Computed values

formula & symmetry & system & functional & remark & top optical phonon [cm⁻¹] \\
\hline
titanium carbide & P-6m2, No. 187 & in the TiN lattice & HISS & without LO-TO splitting & 233 \\
In3AlP2 & Ibam, No. 72 & - & PET-OMAD-S (machine-learned potential) & without LO-TO splitting & 418 \\